{"compound": "amorphous InGaZnO4 of low density (4.75 g/cm³)", "system": "O atom (bonded to 1 In, 1 Ga and 1 Zn; 2.86 Å from the defect) at interstitial H (charge -1; as H on metal; nearest metals Ga at 1.6 Å, In at 2.2 Å, Zn at 3.5 Å, Zn at 3.8 Å and In at 4.0 Å)", "method": "DFT (r2SCAN)", "remark": "not checked against measurements; a learned potential made the glass; usually not the lowest form at this charge; without the cell's charged background, about 0.2 eV higher per unit of positive charge; with the core hole its sign may differ", "O 1s BE shift (initial state only) vs. mean O BE of the defect-free film [eV]": 0.15, "initial-state chemical shift of the O 1s XPS binding energy from the same atom's defect-free value [eV]": -0.19}